r2SCAN gives the (20-1) surface of Co2Ir in Cm (ending in CoIr2 over 3 Co and, on the other side, ending in 3 Co over CoIr2) a mean surface energy of 2.22 J/m² and a mean tensile surface stress averaged over directions of 2.3 N/m.